DFT results

Within HSE06, K2TeBrCl5 in I4mm (-2.4% uniaxial strain along [100]) is found to have a calculated energy band gap of 3.15 eV. Within HSE12s, Mo2CrRuN4 in P-3m1 (P-3m1 order with 9% unlike pairs) is found to have a calculated energy band gap of 0.00 eV. MgWCo4Ga2 in P4/mmm was studied in vdW-DF-cx, where its calculated energy band gap equals 0.00 eV. C6H6N2O4S in Cc (at 1.5 GPa) was studied in LDA, where its calculated energy band gap equals 2.52 eV. As measured, unstrained HfSiO4 (amorphous) has a band gap of 6.0 eV. hafnium(IV) silicate in F-43m (-1.2% uniaxial strain along [110]) was studied in HSE06, where its calculated energy band gap equals 6.27 eV. Within GW (G0W0@r2SCAN), C4H16Cl6N2Pt in Immm (-2.4% uniaxial strain along [100]) is found to have a calculated energy band gap of 4.97 eV. Within HSE06, W3Co2Al3 in P-62m is found to have a calculated energy band gap of 0.00 eV. Within HSE06, AuIn4P2 in C2/m (remark: doubtful: it relaxed to a cell whose proportions differ from the given one's by over 8%) is found to have a calculated energy band gap of 0.00 eV. Within r²SCAN, UWN4 in P4/mmm is found to have a calculated energy band gap of 0.00 eV. Within TM, BaSrAu4Sn4 in P4mm is found to have a calculated energy band gap of 0.00 eV. lanthanum iron oxide in Imma was studied in GGA-PBEsol, where its calculated energy band gap equals 0.00 eV. Within B3PW91, NaLaIn2Cl6 in R3 is found to have a calculated energy band gap of 5.15 eV.